First-principles data

r2SCAN+rVV10 gives wurtzite ZnO(0001) sandwiched between short-circuited Hf(0001) electrodes (8 cation layers, hexagonal close-packed Hf strained to fit the film, single ferroelectric domain) (remark: not checked against measurements) a lower principal epitaxial strain of the electrode on the film (tensile positive) of 1.4 % and a first principal strain ε1 of the electrode lattice-matched to the film (tension positive) of 1.4 %.
r2SCAN+rVV10 gives a shorted capacitor of polar (Pca21) Hf0.5Zr0.5O2 (001) between N-ended TiN(111) electrodes (10 cation planes thick, ordered alloy, rock-salt TiN strained to fit the film, abrupt single-domain model, polarization counted from cubic fluorite) (remark: not checked against measurements) a lower principal epitaxial strain of the electrode on the film (tensile positive) of 1.2 % and a first principal strain ε1 of the electrode lattice-matched to the film (tension positive) of 1.4 %.